[RPBE] Ta self-diffusion along the Σ7 (321)[-111] symmetric tilt grain boundary in bcc Ta (remark: the same calculation in r2SCAN missed its lab check; metastable, as the host can rebuild around the defect; may depend on the cell's width): migration barrier of the Ta self-interstitial (along [1-45]) = 1.76 eV